Formula; Space group; Case; Functional; Result
FeCo2NiB4; Amm2; -; PET-OMat-S (machine-learned potential); "Hill-averaged shear modulus GH 135.8 GPa; VRH Young's modulus 350.6 GPa; ν_VRH 0.291; longitudinal sound speed in the polycrystalline material 7.957 km/s; transverse sound velocity vt of the polycrystalline aggregate 4.321 km/s; Debye temperature from elastic constants 721.7 K"
SnGeSi2O8; P1; -; rigid-ion Morse (force field); mean atomic volume 17 Å³/atom
WMo7N8; Cm; (010) biaxial strain, ε = +3%; r²SCAN; "density of states within about 0.4 eV of the Fermi energy 0.396 states/eV per atom; avg. in-plane stress (+ = tension) 20.71 GPa"
NaPF6; Fm-3m; -; PET-OMAD-S (machine-learned potential); "Hill-averaged shear modulus GH 9.48 GPa; VRH Young's modulus 24.94 GPa; elastic stiffness c11 55.64 GPa; elastic stiffness c12 5.80 GPa; elastic stiffness c44 4.30 GPa; ν_VRH 0.315"
SnSi2C3; Cm; +1.5% biaxial strain in the (001) plane, other dimensions held; GGA-PBE; conduction-band effective mass 0.32 m0
TlI; F-43m; -; revPBE; hole effective mass mh* harmonically averaged over directions 1.287 m0
AlB3N3P; Pmm2; -; PBE0@PBE; calculated lowest direct bandgap 3.246 eV
PbSnO2; P4mm; -; LDA (VWN); calculated lowest direct bandgap 1.732 eV